When a hexagonal wurtzite Al0.67Sc0.33N(0001) slab between the Ta-terminated (111) surfaces of two TaN electrodes shorted together (8 cation planes thick, ordered alloy with zigzag chains of the rarer cation, rock-salt TaN strained to fit the film, abrupt single-domain model, polarized from bottom to top, with one N vacancy in the outermost layer at the top interface, one per 55 Å², neutral cell, planes counted from the interface that the polarization points away from) is calculated with r²SCAN+rVV10 (remark: not checked against measurements; the electrode is strained by up to 5.4%; an electrode reconstructed), the avg. cation Bader charge, cation plane no. 1 is 2.21 e, the avg. cation Bader charge, cation plane no. 2 is 2.23 e, the avg. cation Bader charge, cation plane no. 3 is 2.23 e, the avg. cation Bader charge, cation plane no. 4 is 2.23 e, the avg. cation Bader charge, cation plane no. 5 is 2.23 e and the avg. cation Bader charge, cation plane no. 6 is 2.23 e. When a short-circuited Au(110)/Hf0.5Zr0.5O2(001)/Au(110) capacitor with a polar Pca2_1 film (ordered alloy, 8 cation layers thick, Au (fcc) strained to the film's in-plane lattice, single-domain state, abrupt interfaces, polarization zero at cubic fluorite, layer 1 on the negative bound-charge side) is calculated with r²SCAN+rVV10 (remark: not checked against measurements; the electrode is strained by up to 6.0%; an electrode reconstructed), the avg. cation Bader charge, cation plane no. 1 is 2.61 e, the avg. cation Bader charge, cation plane no. 2 is 2.67 e, the avg. cation Bader charge, cation plane no. 3 is 2.68 e, the avg. cation Bader charge, cation plane no. 4 is 2.68 e, the avg. cation Bader charge, cation plane no. 5 is 2.68 e and the avg. cation Bader charge, cation plane no. 6 is 2.68 e.